First-principles data

Within r2SCAN+rVV10, the band of the antisymmetric Ru-O stretch of O bonded to In and three Ru (2 modes per cell) at the reacting site after the step InMe3 → InMe2* + Me* on Ru(0001), with a quarter layer of O in hcp hollows (2×2) (1.0 nm² cell) (remark: the product may have lower forms) is found to have a ⟨d⟩ of the stretching bonds of 2.076 Å and a Cartesian harmonic force constant k coupling the two atoms along their bond of 6.8 eV/Å².

Within DFT (PBEsol), the band of the antisymmetric Si-O stretch of OH bonded to Si (mixed with the bend of OH bonded to Si; one mode per cell) at the reacting site after the step O-H* + SiMe3Cl → O-SiMe3* + HCl on amorphous SiO2 with 4.1 OH per nm² (1.5 nm² cell) (remark: one small patch, and a learned potential made the glass; the product may have lower forms) is found to have a ⟨d⟩ of the stretching bonds of 1.613 Å.

The band of the O-H stretch of OH bonded to Ga (one mode per cell) at the reacting site before the step O-H* + O-AlMe2* → (O)2AlMe* + CH4 (earlier: AlMe3 monomer binds at O-H and loses Me as CH4) on amorphous InGaZnO4 surface carrying 6.9 × 10¹⁴ OH/cm² (1.2 nm² supercell) was studied in r2SCAN+rVV10 (remark: one small patch, and a learned potential made the glass), where its ⟨d⟩ of the stretching bonds equals 0.962 Å.

Within DFT (PBEsol), the band of the Al-O stretch of OH bonded to two Al and Ru (2 modes per cell) at the reacting site after the step Ru(dmbd)(CO)3 → Ru(dmbd)(CO)2* + CO (dmbd = 2,3-dimethylbutadiene) on hydroxylated α-Al2O3(0001) (15.3 bridging OH/nm²) (1.4 nm² supercell) (remark: the product may have lower forms) is found to have a ⟨d⟩ of the stretching bonds of 1.892 Å.

The band of the Zn-S stretch of SH bonded to Hf and Zn (mixed with the antisymmetric Hf-Cl stretch of Cl bonded to Hf; 2 modes per cell) at the reacting site after the step S-H* + HfCl4 → S-HfCl3* + HCl on (110) face of zinc-blende ZnS covered with one H2S per outermost zinc atom, with one in three molecules dissociated into SH and H (1.2 nm² supercell) was studied in rev-vdW-DF2 (remark: the product may have lower forms), where its ⟨d⟩ of the stretching bonds equals 2.324 Å.

The band of the Si-H stretch of SiH bonded to three Si (the higher in wavenumber of 2 such; one mode per cell) at the reacting site after the step SiH3CH3(g) → SiH3* + CH3* (at two bonded surface atoms (bare Si and bare Si)) on otherwise H-covered Si(110) (1.3 nm² cell) was studied in r2SCAN+rVV10 (remark: the product may have lower forms), where its ⟨d⟩ of the stretching bonds equals 1.490 Å and its Cartesian harmonic force constant k coupling the two atoms along their bond equals 16.1 eV/Å².

Within r2SCAN+rVV10, the band of the symmetric C-H stretch of CH2 bonded to Al and C (one mode per cell) at the reacting site after the step O-H* + AlEt3 → O-AlEt2* + C2H6 on hydroxylated monoclinic HfO2(-111) with terminal and bridging OH densities of 2.3 and 2.3 nm⁻² respectively (1.3 nm² supercell) (remark: the product may have lower forms) is found to have a ⟨d⟩ of the stretching bonds of 1.099 Å and a Cartesian harmonic force constant k coupling the two atoms along their bond of 28.6 eV/Å².

Within r2SCAN+rVV10, the band of the C-H stretch of CH3 bonded to N (the lower in wavenumber of 2 such; 2 modes per cell) at the reacting site after the step SiMe3* → SiMe2* + Me* (earlier: SiMe3(NMe2) dissociates at its bond to NMe2) on clean Ir(111) surface (1.0 nm² supercell) (remark: the product may have lower forms) is found to have a ⟨d⟩ of the stretching bonds of 1.104 Å and a Cartesian harmonic force constant k coupling the two atoms along their bond of 25.7 eV/Å².

The band of the O-H stretch of weakly hydrogen-bonded OH bonded to Hf and two La (one mode per cell) at the reacting site before the step O-H* + O-HfCl3* → (O)2HfCl2* + HCl (earlier: HfCl4 binds at O-H and loses Cl as HCl) on hydroxylated hexagonal La2O3(0001), with 10.0 OH per nm² (1.2 nm² cell) was studied in DFT (PBEsol) (remark: one of several forms of this termination), where its ⟨d⟩ of the stretching bonds equals 0.982 Å.

The band of the antisymmetric C-H stretch of CH3 bonded to N (the lower in wavenumber of 2 such; 8 modes per cell) at the reacting site after the step O-H* + Hf(NMe2)4 → O-Hf(NMe2)3* + HNMe2 on Si0.5Ge0.5(100) with OH on the Si atom and H on the Ge atom of every dimer, alternating sides along the row (1.2 nm² supercell) was studied in rev-vdW-DF2 (remark: one random arrangement of the alloy; the product may have lower forms), where its ⟨d⟩ of the stretching bonds equals 1.110 Å.

Within DFT (PBEsol), the band of the N-H stretch of hydrogen-bonded NH bonded to Hf and Si (one mode per cell) at the reacting site after the step N-H* + HfCl4 → N-HfCl3* + HCl on (10-10) face of beta-Si3N4 carrying 4.5 NH2 sites and 4.5 NH sites per nm² (1.3 nm² supercell) (remark: the product may have lower forms) is found to have a ⟨d⟩ of the stretching bonds of 1.037 Å.

Within rev-vdW-DF2, the band of the symmetric C-H stretch of CH3 bonded to N (one mode per cell) at the reacting site after the step NMe2* → MeN=CH2* + H* (earlier: NMe2 is adsorbed alone) on clean Mo(110) surface (1.1 nm² supercell) (remark: the product may have lower forms) is found to have a ⟨d⟩ of the stretching bonds of 1.105 Å.

Within rev-vdW-DF2, the band of the W-O stretch of O bonded to Mo and W (mixed with the Mo-O stretch of O bonded to Mo and W; one mode per cell) at the reacting site before the step MoO2Cl* → MoO2* + Cl* (earlier: MoO2Cl2 dissociates at its bond to Cl) on clean W(110) surface (1.1 nm² supercell) (remark: other bonds also changed, which the equation doesn't show) is found to have a ⟨d⟩ of the stretching bonds of 1.961 Å.

The band of the Al-N stretch of NH2 bonded to Al (one mode per cell) on (NH2 + H)/AlN(10-10) at full coverage (one NH2 atop each surface Al, one H atop each surface N) (0.9 nm² supercell) was studied in rev-vdW-DF2, where its ⟨d⟩ of the stretching bonds equals 1.844 Å.